Simulation summary

Ru (ruthenium metal) in P63/mmc, Cu substituting for Ru at the (10-12) coherent twin boundary
functional: RPBE on r2SCAN geometries
remark: not checked against measurements; the reference site may not be converged
E_seg at the tighter in-plane site of the fault, negative for binding: -0.388 eV

W in Im-3m, Ni on W's site at the top of the slip by 1/2[1-11] on (110)
functional: PBEsol on r2SCAN geometries
remark: not checked against measurements; the reference site may not be converged
E_seg at the site nearest the fault plane, negative for binding: -0.913 eV

GaN (gallium(III) nitride) in P63mc, Sn substituting for N at an extrinsic stacking fault (ESF) on (0001), net charge -1 e
functional: HSE06 on r2SCAN geometries
remark: not checked against measurements
dopant segregation energy at the site closest to the fault plane, taken from the side of the polar fault with the lower dopant energy, negative values meaning segregation is favored: -0.070 eV

Pt in Fm-3m, Ag on Pt's site at the intrinsic stacking fault on (111)
functional: PBEsol on r2SCAN geometries
remark: not checked against measurements
E_seg at the site nearest the fault plane, negative for binding: -0.063 eV

AlN in F-43m, C on N's site at the intrinsic stacking fault on (111), charge -1
functional: r2SCAN (VASP)
remark: not checked against measurements; uncertain by about 0.02 eV from the potential step across the fault
dopant segregation energy at the site closest to the fault plane, taken from the side of the polar fault with the lower dopant energy, negative values meaning segregation is favored: 0.246 eV
dopant segregation energy at the most favorable site near the fault, taken from the side of the polar fault with the lower dopant energy, negative values meaning segregation is favored: -0.003 eV

NiAl (nickel monoaluminide) in Pm-3m, V_Al at the (112) APB, R = 1/2[11-1]
functional: PBEsol on r2SCAN geometries
remark: not checked against measurements; may be too low, as whole planes slid
E_seg at the site nearest the fault plane, negative for binding: -0.915 eV

ZnO in P63mc, N on O's site at the prismatic stacking fault on (11-20), with a shift of 1/2[1-101], charge -1
functional: HSE06 on r2SCAN geometries
remark: not checked against measurements
E_seg at the site nearest the fault plane, negative for binding: 0.175 eV
E_seg at the most stable site near the fault, negative for binding: -0.039 eV

AlP (aluminium phosphide) in F-43m, Ge_P at the (111) intrinsic stacking fault, net charge -1 e
functional: r2SCAN (VASP)
remark: not checked against measurements; uncertain by about 0.005 eV from the potential step across the fault
dopant segregation energy at the site closest to the fault plane, taken from the side of the polar fault with the lower dopant energy, negative values meaning segregation is favored: 0.008 eV
dopant segregation energy at the most favorable site near the fault, taken from the side of the polar fault with the lower dopant energy, negative values meaning segregation is favored: -0.009 eV

Mo (molybdenum) in Im-3m, Ga substituting for Mo at the (112) coherent twin boundary
functional: PBEsol on r2SCAN geometries
remark: not checked against measurements
E_seg at the site nearest the fault plane, negative for binding: 0.006 eV
E_seg at the most stable site near the fault, negative for binding: -0.142 eV

GaSb in F-43m, O on Sb's site at the coherent twin boundary on (111), a rotation twin, charge +1
functional: HSE06 on r2SCAN geometries
remark: not checked against measurements
dopant segregation energy at the site closest to the fault plane, taken from the side of the polar fault with the lower dopant energy, negative values meaning segregation is favored: -0.061 eV

Ir (iridium) in Fm-3m, O interstitial at the (111) coherent twin boundary
functional: PBEsol on r2SCAN geometries
remark: not checked against measurements
minimum segregation energy over the fault sites (E_seg < 0 when bound): -0.018 eV

InP in F-43m, Si on In's site at the coherent twin boundary on (111), a rotation twin, charge +1
functional: HSE06 on r2SCAN geometries (VASP)
remark: not checked against measurements; uncertain by about 0.005 eV from the potential step across the fault
dopant segregation energy at the site closest to the fault plane, taken from the side of the polar fault with the lower dopant energy, negative values meaning segregation is favored: 0.034 eV
dopant segregation energy at the most favorable site near the fault, taken from the side of the polar fault with the lower dopant energy, negative values meaning segregation is favored: -0.011 eV

Si (silicon) in Fd-3m, Ti_Si at the (111) intrinsic stacking fault, net charge 0 e
functional: r2SCAN (VASP)
remark: not checked against measurements
E_seg at the site nearest the fault plane, negative for binding: -0.095 eV
change in fault energy per 1% of sites, estimated for a dilute random solid solution: -2.4 mJ/m²

Ag (elemental silver) in Fm-3m, Nb substituting for Ag at the unstable stacking fault for 1/6[11-2] slip on (111)
functional: PBEsol on r2SCAN geometries
remark: not checked against measurements; this method finds another magnetic state
E_seg at the site nearest the fault plane, negative for binding: 0.071 eV
E_seg at the most stable site near the fault, negative for binding: 0.009 eV

RuAl (ruthenium aluminide) in Pm-3m, substitutional Fe on the Al sublattice at an anti-phase boundary on (110), 1/2[1-11] translation, with the structure then moved off ideal parallel to the fault plane
functional: RPBE on r2SCAN geometries
remark: not checked against measurements
E_seg at the site nearest the fault plane, negative for binding: 0.010 eV

S in place of one Si atom 0.6 Å below the Ni-terminated δ-Ni2Si(100) surface, axes b < a < c, S relaxes off the site
functional: rev-vdW-DF2
remark: this method missed its lab check on pure metals
E_segr from a like site at 3.5 Å depth to this site (negative if exothermic): -2.06 eV

Cu (copper) in Fm-3m, Ti substituting for Cu at the (111) coherent twin boundary
functional: PBEsol on r2SCAN geometries
remark: not checked against measurements
E_seg at the site nearest the fault plane, negative for binding: 0.028 eV
E_seg at the most stable site near the fault, negative for binding: -0.010 eV

InAs in F-43m, Ge on In's site at the coherent twin boundary on (111), a rotation twin, charge +1
functional: r2SCAN
remark: not checked against measurements
dopant segregation energy at the site closest to the fault plane, taken from the side of the polar fault with the lower dopant energy, negative values meaning segregation is favored: 0.024 eV
dopant segregation energy at the most favorable site near the fault, taken from the side of the polar fault with the lower dopant energy, negative values meaning segregation is favored: -0.003 eV

Al (aluminum) in Fm-3m, Si substituting for Al at the (111) coherent twin boundary
functional: PBEsol on rescaled r2SCAN geometries (VASP)
remark: not checked against measurements
E_seg at the site nearest the fault plane, negative for binding: -0.035 eV

Ta (tantalum metal) in Im-3m, Ti substituting for Ta at the unstable stacking fault for 1/2[1-11] slip on (110)
functional: r2SCAN
remark: not checked against measurements
E_seg at the site nearest the fault plane, negative for binding: -0.126 eV
change in fault energy per 1% of sites, estimated for a dilute random solid solution: -6.5 mJ/m²

single H-for-Si substitution in the terminating Co/Si plane of CoSi(100), H sits at the side of the vacancy, whose formation is included
functional: BEEF-vdW on rescaled rev-vdW-DF2 geometries
remark: the same calculation in rev-vdW-DF2 missed its lab check on pure metals; run without spin, though it may be magnetic
E_segr from a like site at 4.4 Å depth to this site (negative if exothermic): -0.57 eV

GaP (gallium(III) phosphide) in F-43m, substitutional C on the P sublattice at an anti-phase boundary on (110), after a lateral shift from the ideal structure, charge state -1
functional: HSE06 on r2SCAN geometries (VASP)
remark: not checked against measurements; the reference site may not be converged
E_seg at the site nearest the fault plane, negative for binding: -0.065 eV
E_seg at the most stable site near the fault, negative for binding: -0.082 eV

InN (indium(III) nitride) in P63mc, nitrogen vacancy at the (0001) I1 stacking fault, net charge +1 e
functional: HSE06 on r2SCAN geometries
remark: not checked against measurements
dopant segregation energy at the site closest to the fault plane, taken from the side of the polar fault with the lower dopant energy, negative values meaning segregation is favored: 0.043 eV
dopant segregation energy at the most favorable site near the fault, taken from the side of the polar fault with the lower dopant energy, negative values meaning segregation is favored: -0.005 eV

TiSi2 (titanium disilicide) in Fddd, Mo_Ti at the (001) stacking fault, R = 1/4[110], b < a < c setting
functional: RPBE on r2SCAN geometries
remark: not checked against measurements
E_seg at the site nearest the fault plane, negative for binding: -0.071 eV